formula & symmetry & case & method & calculated electronic band gap [eV] \\
\hline
PVS4 & C2/m & sheet, 1 layer & PBEsol+DMFT & 0.00 \\
Ru2NiCu5 & P3m1 & (11-20) surface, 3.9 Å film & DFT-HSE06 & 0.00 \\
AlB2 & P6/mmm & (10-11) surface, 10.2 Å film & DFT-HSE06 & 0.00 \\
(001) LuSn$_2$ surface & Cmcm & 8.5 Å thick film & r2SCAN+SOC & 0.00 \\